DFT (PBEsol) predicts that trigonal ordered Sn₁.₅Ge₀.₅C(112̄0) [P3m1, no. 156] (thickness t = 7.6 Å) has a ⟨d_NN⟩ of 2.225 Å, a slab thickness between the outermost nuclei of 7.188 Å and a smallest interatomic separation of 2.102 Å.
DFT (PBEsol) predicts that the (100) surface of anti-Ruddlesden-Popper Sr4Sb2O [I4/mmm] (7.4 Å film) has a surface energy of 0.85 J/m².
DFT (PBEsol) predicts that rhombohedral InScO₃ [R3c, no. 161] has a lattice constant a of 5.402 Å, a cell length c of 14.42 Å, a density of 5.682 g cm⁻³, a ⟨d_NN⟩ of 2.071 Å and an average distance from Sc to its 6 nearest neighbors of 2.123 Å.
optB88-vdW gives monoclinic ordered GeS₀.₅Te₀.₅(0 1 0) [Cm, no. 8] (thickness t = 8.1 Å) an E_vac − E_CBM of 4.24 eV.
r2SCAN meta-GGA predicts that Vac_Ge× in tetragonal BaIn₂SiGe [I4mm, no. 107] (pure-element reservoirs, 25-atom supercell) (remark: doubtful: it includes the strain energy of another functional's geometry) has an energy of formation of -0.09 eV.
revPBE predicts that a film with its surfaces parallel to the (100) planes of Pt₃Au₂Cu (film thickness ~9 Å, plane indexed on the ordered lattice, Ni replacing the outermost Au atoms) (remark: doubtful) has an average DOS within approximately ±0.2 eV of the Fermi level of 1.106 states/eV per atom.
DFT (PBE) predicts that Vac_N× (site 1 of 8) in monoclinic ordered Ge₀.₅Si₂.₅N₄ [Pm, no. 6] (28-site supercell) has an average outward movement of the atoms coordinating the defect site of -0.098 Å and a maximum host-atom displacement Δr_max of 0.440 Å.
DFT (PBEsol) gives ScGa3O6 [R3] an atomic volume of 10.3 Å^3/atom.
HSE06 hybrid DFT predicts that trigonal YScInN₃(112̄0) [P3m1, no. 156] (thickness t = 5.0 Å) has an ionization energy of 3.91 eV.
DFT (PBE) predicts that C_N (site 3 of 3) in monoclinic ordered Hf₀.₁₂₅Zr₀.₈₇₅N [C2/m, no. 12] (with 12.5% carbon) has an average DOS within approximately ±0.4 eV of the Fermi level of 0.305 states/eV per atom.
DFT (PBE) gives Vac_Ge× in rhombohedral ordered Mg₀.₅Zn₀.₅Si₀.₅Ge₀.₅O₃ [R3, no. 146] (40-site supercell) a total magnetization of the cell of 4 μ_B and a largest single-site spin moment (m_max) of 0.444 μ_B.
HSE06@PBE gives a film with its surfaces parallel to the (110) planes of gallium monoarsenide (around 8 Å in thickness) an ionization energy of 5.34 eV.
r2SCAN+SOC gives the (110) surface of Ta2WRu [P4/mmm] (6.7 Å film) (remark: doubtful) an average DOS within approximately ±0.2 eV of the Fermi level of 0.760 states/eV per atom.
DFT (PBEsol) gives tetragonal ordered BaHf₀.₅Zr₀.₅O₃ [P4/mmm, no. 123] a lattice constant a of 5.901 Å, a cell length c of 4.172 Å, a density of 7.319 g cm⁻³, a ⟨d_NN⟩ of 2.253 Å and an average distance from Ba to its 12 nearest neighbors of 2.950 Å.
DFT (PBE) predicts that Vac_O× (3-fold site) in orthorhombic ordered Ba₀.₅Ca₀.₅TiO₃ [Amm2, no. 38] (30-site supercell) (remark: doubtful: the moment doesn't fit the electron count, so bands are partly filled on this k-mesh) has a calculated largest energy gap near the Fermi level of 2.009 eV and a calculated gap between the highest occupied and lowest unoccupied levels of 0.000 eV.
HSE03 gives orthorhombic SnPbZrTiO₆ [Pmm2, no. 25] a calculated electronic band gap of 2.42 eV.
optB86b-vdW gives a (001) film of NiGe (about 9 Å thick, with Si for the outermost Ge) a WF of 4.58 eV.
PBE+D3(BJ) gives cubic BaMg₂Tl(1 1 0) [Fm3̄m, no. 225] (thickness t = 5.4 Å) a WF of 2.27 eV.
LAK predicts that Cl substituting for O in rutile TiO2 [P42/mnm] (1 in 16) (remark: doubtful: it includes the strain energy of another functional's geometry) has a substitutional energy of 3.54 eV.
RPBE gives tetragonal YSc₂InN₄(1 0 0) [I4/mmm, no. 139] (thickness t = 9.3 Å) an E_vac − E_CBM of 2.28 eV.
DFT-LDA predicts that WC-type niobium(III) nitride(112̄0) (thickness t = 8.8 Å) has a ⟨d_NN⟩ of 2.130 Å, a slab thickness between the outermost nuclei of 7.113 Å and a smallest interatomic separation of 2.032 Å.
r2SCAN meta-GGA predicts that a neutral H interstitial in Sr2TiTaO6 [P4/mmm] (30-atom cell) has an average DOS within approximately ±0.4 eV of the Fermi level of 0.211 states/eV per atom.
DFT (PBE) gives monoclinic Ti₆CN₅ [P2/m, no. 10] (remark: doubtful: it includes the strain energy of another functional's geometry) an E_f of -1.57 eV atom⁻¹.
SevenNet-0 (machine-learned potential) gives Vac_Nb× in cubic ordered Ta₀.₂₅Nb₀.₇₅C [Pm3̄m, no. 221] (pure-element reservoirs, 32-atom supercell) an energy of formation of 3.53 eV.